clean tungsten (110) surface, reaction Hf(NMe2)4 → C8H23HfN4* + H* (by C-H scission; Hf(NMe2)4 = tetrakis(dimethylamido)hafnium) at a full inhibitor layer of dichlorodimethylsilane (bound by SiMe2Cl2 → SiC2H6* + 2 Cl*; 2.0 per nm²), less one molecule per cell,, 1.48 nm² cell, gas at 10 Pa by transition-state theory on r2SCAN+rVV10 (remark: not checked against measurements; with estimated vibrations) => activation energy of the reaction from the adsorbed state, from the local Arrhenius slope at 250 °C 0.17 eV, log10 of the pre-exponential factor for the reaction from the adsorbed state in s⁻¹ at 250 °C 8.5, common logarithm of the forward reaction rate coefficient (per second, from the adsorbed state) at 250 °C 6.8, base-10 logarithm of the reverse rate coefficient in s⁻¹ at 250 °C 9.8, log10 of the reactive sticking coefficient at 250 °C -2.7
amorphous HfO₂ with 6.7 OH per square nanometre, following O-H* + MoO₂Br₂ → O-MoO₂Br* + HBr, reaction MoO2Br* + H2 → MoHO2* + HBr, 1.19 nm² cell, gas at 10 Pa by transition-state theory on optB88-vdW//r2SCAN+rVV10 (remark: not checked against measurements; one patch of a glass that a learned potential made) => activation energy of the reaction from the adsorbed state, from the local Arrhenius slope at 250 °C 1.14 eV, common logarithm of the forward reaction rate coefficient (per second, from the adsorbed state) at 250 °C -0.8, base-10 logarithm of the reverse rate coefficient in s⁻¹ at 250 °C 11.6, activation energy from the local Arrhenius slope for gaseous product desorption at 250 °C 0.41 eV, log10 of the first-order rate constant for desorption of the gaseous product in s⁻¹ at 250 °C 11.3, log10 of the reactive sticking coefficient at 250 °C -13.8